Simulation summary

formula & space group & case & theory & remark & result \\
\hline
alpha-Al2O3 & R-3c & Zn on Al's site, in its lowest form at each charge & HSE06 & the supercell may bias an open shell's anisotropy; not checked against measurements & defect level E(0/-1) − E$_v$, hydrostatic strain with ΔV/V₀ = -1.5% 1.063 eV; ε(0/-1) − E$_{VBM}$ at -2% biaxial (001) strain 1.072 eV; CTL (0/-1) from the valence band edge at -1% strain, [100] uniaxial loading, most favourable orientation 1.054 eV; CTL (0/-1) from the valence band edge at +1% strain, [100] uniaxial loading, most favourable orientation 1.006 eV \\
4H-silicon carbide & - & defect pair of O incorporated on the C sublattice and P incorporated on the C sublattice (O$_{\mathrm{C}}$–P$_{\mathrm{C}}$), global-minimum configuration found for each charge state & HSE06 & the pair may not be bound; its two charges lie on unlike sites or axes; not checked against measurements & defect level E(+3/+1) − E$_v$, hydrostatic strain with ΔV/V₀ = -1.5% 1.281 eV; defect level E(+3/+1) − E$_v$, hydrostatic strain with ΔV/V₀ = +1.5% 1.245 eV; ε(+3/+1) − E$_{VBM}$ at -2% biaxial (001) strain 1.147 eV; ε(+3/+1) − E$_{VBM}$ at +2% biaxial (001) strain 1.220 eV; CTL (+3/+1) from the valence band edge at -1% strain, [100] uniaxial loading, most favourable orientation 1.127 eV; CTL (+3/+1) from the valence band edge at +1% strain, [100] uniaxial loading, most favourable orientation 1.201 eV \\
c-boron nitride & - & N monovacancy (V$_{\mathrm{N}}$), global-minimum configuration found for each charge state & HSE06 & not checked against measurements & defect level E(0/-1) − E$_v$, hydrostatic strain with ΔV/V₀ = -1.5% 4.682 eV; defect level E(0/-1) − E$_v$, hydrostatic strain with ΔV/V₀ = +1.5% 4.669 eV; thermodynamic transition level 0/-1 above the valence band edge for -2% biaxial strain on (001), in the most stable defect orientation 4.264 eV; CTL (0/-1) from the valence band edge at -1% strain, [110] uniaxial loading, most favourable orientation 4.551 eV; CTL (0/-1) from the valence band edge at +1% strain, [110] uniaxial loading, most favourable orientation 4.589 eV \\
monoclinic HfO2 & P21/c & C on O's site next to Mg on Hf's site, in its lowest form at each charge & HSE06 & the supercell may bias an open shell's anisotropy; not checked against measurements & defect level E(+2/+1) − E$_v$, hydrostatic strain with ΔV/V₀ = -1.5% 3.420 eV; ε(+2/+1) − E$_{VBM}$ at -2% biaxial (001) strain 3.421 eV; (+2/+1) charge transition level above the VBM at -1% strain under uniaxial stress along [100] 3.513 eV; (+2/+1) charge transition level above the VBM at +1% strain under uniaxial stress along [100] 3.414 eV \\
wurtzite gallium nitride & - & interstitial Mo (Mo$_{\mathrm{i}}$), global-minimum configuration found for each charge state & HSE06 & not checked against measurements & defect level E(+3/+2) − E$_v$, hydrostatic strain with ΔV/V₀ = -1.5% 1.525 eV; defect level E(+3/+2) − E$_v$, hydrostatic strain with ΔV/V₀ = +1.5% 1.564 eV; ε(+3/+2) − E$_{VBM}$ at -2% biaxial (001) strain 1.420 eV; ε(+3/+2) − E$_{VBM}$ at +2% biaxial (001) strain 1.480 eV; CTL (+3/+2) from the valence band edge at -1% strain, [100] uniaxial loading, most favourable orientation 1.473 eV; CTL (+3/+2) from the valence band edge at +1% strain, [100] uniaxial loading, most favourable orientation 1.490 eV \\
wurtzite aluminum nitride & - & defect pair of O incorporated on the N sublattice and a N monovacancy (O$_{\mathrm{N}}$–V$_{\mathrm{N}}$), global-minimum configuration found for each charge state & HSE06 & its two charges lie on unlike sites or axes; not checked against measurements & defect level E(0/-1) − E$_v$, hydrostatic strain with ΔV/V₀ = -1.5% 4.772 eV; defect level E(0/-1) − E$_v$, hydrostatic strain with ΔV/V₀ = +1.5% 4.689 eV; ε(0/-1) − E$_{VBM}$ at -2% biaxial (001) strain 4.850 eV; CTL (0/-1) from the valence band edge at -1% strain, [100] uniaxial loading, most favourable orientation 4.789 eV; CTL (0/-1) from the valence band edge at +1% strain, [100] uniaxial loading, most favourable orientation 4.730 eV \\
A-lanthanum oxide & - & defect pair of interstitial H and interstitial O (H$_{\mathrm{i}}$–O$_{\mathrm{i}}$), global-minimum configuration found for each charge state & HSE06 & not checked against measurements & defect level E(+1/-1) − E$_v$, hydrostatic strain with ΔV/V₀ = -1.5% 1.860 eV; defect level E(+1/-1) − E$_v$, hydrostatic strain with ΔV/V₀ = +1.5% 1.810 eV; ε(+1/-1) − E$_{VBM}$ at -2% biaxial (001) strain 1.739 eV; ε(+1/-1) − E$_{VBM}$ at +2% biaxial (001) strain 1.819 eV; CTL (+1/-1) from the valence band edge at -1% strain, [100] uniaxial loading, most favourable orientation 1.786 eV; CTL (+1/-1) from the valence band edge at +1% strain, [100] uniaxial loading, most favourable orientation 1.818 eV \\
c-silicon & - & interstitial Be (Be$_{\mathrm{i}}$), global-minimum configuration found for each charge state & HSE06 & - & defect level E(+2/+1) − E$_v$, hydrostatic strain with ΔV/V₀ = -1.5% 0.400 eV; defect level E(+2/+1) − E$_v$, hydrostatic strain with ΔV/V₀ = +1.5% 0.385 eV; thermodynamic transition level +2/+1 above the valence band edge for -2% biaxial strain on (001), in the most stable defect orientation 0.308 eV; thermodynamic transition level +2/+1 above the valence band edge for +2% biaxial strain on (001), in the most stable defect orientation 0.211 eV; CTL (+2/+1) from the valence band edge at -1% strain, [110] uniaxial loading, most favourable orientation 0.293 eV; CTL (+2/+1) from the valence band edge at +1% strain, [110] uniaxial loading, most favourable orientation 0.317 eV \\
β-silicon nitride & - & interstitial Ti (Ti$_{\mathrm{i}}$), global-minimum configuration found for each charge state & HSE06 & the supercell may bias an open shell's anisotropy; not checked against measurements & defect level E(+2/+1) − E$_v$, hydrostatic strain with ΔV/V₀ = -1.5% 2.782 eV; defect level E(+2/+1) − E$_v$, hydrostatic strain with ΔV/V₀ = +1.5% 2.779 eV; ε(+2/+1) − E$_{VBM}$ at -2% biaxial (001) strain 2.709 eV; ε(+2/+1) − E$_{VBM}$ at +2% biaxial (001) strain 2.841 eV; (+2/+1) charge transition level above the VBM at -1% strain under uniaxial stress along [100] 2.766 eV; (+2/+1) charge transition level above the VBM at +1% strain under uniaxial stress along [100] 2.786 eV \\
diamond (carbon) & - & defect pair of interstitial C and interstitial H (C$_{\mathrm{i}}$–H$_{\mathrm{i}}$), global-minimum configuration found for each charge state & HSE06 & - & defect level E(0/-1) − E$_v$, hydrostatic strain with ΔV/V₀ = -1.5% 4.248 eV; defect level E(0/-1) − E$_v$, hydrostatic strain with ΔV/V₀ = +1.5% 4.225 eV; thermodynamic transition level 0/-1 above the valence band edge for -2% biaxial strain on (001), in the most stable defect orientation 3.994 eV; thermodynamic transition level 0/-1 above the valence band edge for +2% biaxial strain on (001), in the most stable defect orientation 3.897 eV; CTL (0/-1) from the valence band edge at -1% strain, [110] uniaxial loading, most favourable orientation 4.147 eV; CTL (0/-1) from the valence band edge at +1% strain, [110] uniaxial loading, most favourable orientation 4.151 eV \\
alpha-germanium & - & substitutional Mn impurity (Mn$_{\mathrm{Ge}}$), global-minimum configuration found for each charge state & HSE06 & - & defect level E(-1/-2) − E$_v$, hydrostatic strain with ΔV/V₀ = -1.5% 0.374 eV; defect level E(-1/-2) − E$_v$, hydrostatic strain with ΔV/V₀ = +1.5% 0.340 eV; thermodynamic transition level -1/-2 above the valence band edge for -2% biaxial strain on (001), in the most stable defect orientation 0.374 eV; thermodynamic transition level -1/-2 above the valence band edge for +2% biaxial strain on (001), in the most stable defect orientation 0.266 eV; CTL (-1/-2) from the valence band edge at +1% strain, [110] uniaxial loading, most favourable orientation 0.332 eV \\
Si2N2O & Cmc21 & O on N's site next to a vacancy of N, in its lowest form at each charge & HSE06 & the supercell may bias an open shell's anisotropy; its two charges lie on unlike sites or axes; not checked against measurements & defect level E(-1/-2) − E$_v$, hydrostatic strain with ΔV/V₀ = -1.5% 5.544 eV; defect level E(-1/-2) − E$_v$, hydrostatic strain with ΔV/V₀ = +1.5% 5.464 eV; ε(-1/-2) − E$_{VBM}$ at -2% biaxial (001) strain 5.519 eV; ε(-1/-2) − E$_{VBM}$ at +2% biaxial (001) strain 5.618 eV; (-1/-2) charge transition level above the VBM at -1% strain under uniaxial stress along [100] 5.530 eV; (-1/-2) charge transition level above the VBM at +1% strain under uniaxial stress along [100] 5.455 eV \\
IGZO & P2/m & defect pair of Hf incorporated on the In sublattice and Li incorporated on the Zn sublattice (Hf$_{\mathrm{In}}$–Li$_{\mathrm{Zn}}$), cation-ordered structure, lowest-energy configuration for each charge state & HSE06 & the pair may not be bound; the supercell may bias an open shell's anisotropy; not checked against measurements & defect level E(+2/+1) − E$_v$, hydrostatic strain with ΔV/V₀ = -1.5% 0.038 eV; defect level E(+2/+1) − E$_v$, hydrostatic strain with ΔV/V₀ = +1.5% 0.174 eV; ε(+2/+1) − E$_{VBM}$ at -2% biaxial (001) strain 0.241 eV; (+2/+1) charge transition level above the VBM at -1% strain under uniaxial stress along [100] 0.113 eV; (+2/+1) charge transition level above the VBM at +1% strain under uniaxial stress along [100] 0.102 eV \\
cubic Y2O3 & Ia-3 & vacancy of O next to a vacancy of Y, in its lowest form at each charge & HSE06 & the supercell may bias an open shell's anisotropy; its two charges lie on unlike sites or axes; not checked against measurements & defect level E(-1/-2) − E$_v$, hydrostatic strain with ΔV/V₀ = -1.5% 4.406 eV; defect level E(-1/-2) − E$_v$, hydrostatic strain with ΔV/V₀ = +1.5% 4.333 eV; thermodynamic transition level -1/-2 above the valence band edge for -2% biaxial strain on (001), in the most stable defect orientation 4.388 eV; thermodynamic transition level -1/-2 above the valence band edge for +2% biaxial strain on (001), in the most stable defect orientation 4.279 eV; CTL (-1/-2) from the valence band edge at -1% strain, [110] uniaxial loading, most favourable orientation 4.384 eV; CTL (-1/-2) from the valence band edge at +1% strain, [110] uniaxial loading, most favourable orientation 4.349 eV \\
ordered Hf$_{0.5}$Zr$_{0.5}$O$_2$ & Pc & defect pair of C incorporated on the O sublattice and F incorporated on the O sublattice (C$_{\mathrm{O}}$–F$_{\mathrm{O}}$), chemically ordered alloy, most stable configuration at every charge state & HSE06 & the supercell may bias an open shell's anisotropy; not checked against measurements & defect level E(-1/-2) − E$_v$, hydrostatic strain with ΔV/V₀ = -1.5% 5.600 eV; defect level E(-1/-2) − E$_v$, hydrostatic strain with ΔV/V₀ = +1.5% 5.476 eV; ε(-1/-2) − E$_{VBM}$ at -2% biaxial (001) strain 5.570 eV; ε(-1/-2) − E$_{VBM}$ at +2% biaxial (001) strain 5.494 eV; (-1/-2) charge transition level above the VBM at -1% strain under uniaxial stress along [100] 5.513 eV; (-1/-2) charge transition level above the VBM at +1% strain under uniaxial stress along [100] 5.556 eV \\
beta-Ga2O3 & C2/m & F on O's site next to a vacancy of Ga, in its lowest form at each charge & HSE06 & the supercell may bias an open shell's anisotropy; not checked against measurements & defect level E(0/-1) − E$_v$, hydrostatic strain with ΔV/V₀ = -1.5% 1.169 eV; defect level E(0/-1) − E$_v$, hydrostatic strain with ΔV/V₀ = +1.5% 1.247 eV; ε(0/-1) − E$_{VBM}$ at -2% biaxial (001) strain 1.069 eV; ε(0/-1) − E$_{VBM}$ at +2% biaxial (001) strain 1.260 eV; (0/-1) charge transition level above the VBM at -1% strain under uniaxial stress along [100] 1.184 eV; (0/-1) charge transition level above the VBM at +1% strain under uniaxial stress along [100] 1.231 eV \\